First-principles data

the aqueous cleavage of the Si-O bond of Si(CH3)2-O in the ring Si(CH3)2O(SiH2O)2 (a cluster model of a low-k organosilicate) by HF with H3O⁺, 3 further explicit waters, etchant at 1 mol/L, its parts already together, direct path with no adduct
functional: r²SCAN-D4/SMD//B3LYP-D4
remark: this method missed its lab check; the change with temperature is unreliable
log10 of the Eyring rate per bond in s⁻¹ (80 °C, 1 mol/L of preassociated etchant): -1.0

ligand-exchange pathway from PtF6 + SiCl4 to PtClF5 + SiCl3F in the gas phase
functional: ωB97X-D3(BJ)
reaction entropy at 298 K and 1 bar: 28.5 J/(mol K)
zero-point contribution to the reaction enthalpy: -0.7 kJ/mol

reaction Ir(cod)(Cp)* → Ir(cod)* + (Cp)* on Ir(111) precovered with 5.6 NH per nm², 1.61 nm² cell, cod: 1,5-cyclooctadiene
functional: optB88-vdW//rev-vdW-DF2
remark: the same calculation in rev-vdW-DF2 missed its lab check on clean surfaces' barriers; the layer has a lower arrangement that the search missed; the search may have missed a lower arrangement of the layer; the saddle is mainly another motion than the bond's breaking; it binds differently on the clean surface; the clean surface's value is doubtful
energy of the transition state less that on the clean surface, both relative to the gas: 0.76 eV

MFM capacitor at V = 0 (film: Pca21 Hf0.5Zr0.5O2 (001), both electrodes: Mo (110)), N = 8 cation planes, ordered solid solution, bcc Mo coherently strained to the film, abrupt single-domain slab, P measured from cubic Fm-3m fluorite, one monolayer of Pt in place of the top electrode's first plane, polarized toward the top interface
functional: r²SCAN+rVV10
remark: not checked against measurements
mean out-of-plane polar cation-anion offset in the bulk: 0.29 Å

OH-saturated Si(111), one OH per top Si, one impact of a neutral 25 eV Ar atom, θ = 0°, aim point 0.1 Å from the topmost Si atom, impact parameters 0.70 Å to H at 2.1 Å above the top and 0.18 Å to O at 1.7 Å above the top, T = 0 K, depth positive below the host's topmost atom and negative above
functional: r²SCAN molecular dynamics
remark: one trajectory, not a mean
kinetic energy of the projectile (at 1.2 fs): 25.01 eV
kinetic energy of the projectile (at 7.1 fs): 24.85 eV
kinetic energy of the projectile (at 13 fs): 22.93 eV
kinetic energy of the projectile (at 20.3 fs): 11.39 eV
kinetic energy of the projectile (at 21.4 fs): 9.24 eV
kinetic energy of the projectile (at 44.6 fs): 0.50 eV

non-crystalline In-Ga oxide of metal composition In:Ga = 2:1, In atom (bonded to 5 O and 1 H; to 5 O without the defect; 1.55 Å from the defect) at an O vacancy holding one H (charge +1; as H on metal; the missing O was bonded to 1 In and 2 Ga; nearest metals In at 1.6 Å, Ga at 1.9 Å, Ga at 3.2 Å, In at 3.2 Å and Ga at 3.3 Å)
functional: r2SCAN
remark: such values missed their lab check, which had only other elements; a learned potential made the glass; includes a lasting rearrangement of the glass
quadrupole coupling C_Q of ¹¹⁵In: 280 MHz
field-gradient asymmetry η: 0.87

gaseous Sn(NH2)2, name: diamidotin
functional: binary-encounter-Bethe (BEB) theory on G0W0 levels//ωB97X-D3(BJ)
remark: not checked against measurements
electron energy at the peak of the ionization cross section: 64 eV

monoclinic HfO2(001) after fluorination, with 7.6 F atoms/nm² in bridge sites, C atom (bonded to 2 H, C and Zn, and to Hf of the surface) of intact adsorbed ZnEt2, adsorption density 0.95 nm⁻²
functional: HSE06 ΔSCF on r²SCAN+rVV10 geometries
remark: not checked against measurements; one of several forms of this termination; the surface is metastable, as it has a lower form
core-level C 1s binding-energy shift (relative to C bonded to 2 H, C and Zn in gaseous ZnEt2): -0.11 eV

MFM capacitor at V = 0 (film: Pca21 ZrO2 (111), both electrodes: Ru (0001)), 6 cation planes thick, hcp Ru strained to fit the film, abrupt single-domain model, polarization counted from cubic fluorite, with 1/2 O removed and 1/2 F added for each outermost cation at its top interface, polarized away from the top interface
functional: RPBE on r²SCAN+rVV10 geometries
remark: not checked against measurements; includes any change in the interface's reconstruction
energy change from the stoichiometric interface (relative to O2 and F2 at 0 K, uncorrected): -0.02 eV per O replaced

α-Al2O3 (R-3c), Mg on Al's site next to Y on Al's site, charge +2, spin 3/2, about C1 symmetry, nucleus: Al with 6 O at 1.83 to 2.00 Å, 1.89 Å from the atom with the most spin
functional: HSE06
quadrupole coupling eQVzz/h of ²⁷Al: -3.10 MHz
field-gradient asymmetry η: 0.10
net spin on the atom (in its Voronoi cell): -0.009 electrons
net s spin on the atom (in its PAW sphere): -0.003 electrons
net p spin on the atom (in its PAW sphere): -0.005 electrons
net d spin on the atom (in its PAW sphere): -0.002 electrons

the reaction HCl* → Cl* + H* on Al-terminated RuAl(100) precovered with 5.6 Cl per nm², 1.07 nm² cell
functional: rev-vdW-DF2
remark: this method missed its lab check on clean surfaces' barriers; the search may have missed a lower arrangement of the layer; any barrier to entering the layer is left out
energy of the transition state relative to the gas-phase reactant: -0.37 eV

previously adsorbate-free (10-10) face of GaN loaded with 1.0 HBr per square nanometer, 0.99 nm² surface cell
functional: r²SCAN+rVV10
remark: from a provisional projection
mean H-N ICOHP (added H bonded to 1 N): -8.62 eV
mean H-N bond order ICOBI (added H bonded to 1 N): 0.86